DFT results

Crystal, Case, Method, Remark, Energy change on moving the solute from a substitutional site in bulk Ru to the most stable segregation site [eV]
(21-31) twin in hcp Ru doped with Mo at the boundary, areal solute density 1/0.93 nm⁻², RPBE, the same calculation in r2SCAN missed its lab check, -0.28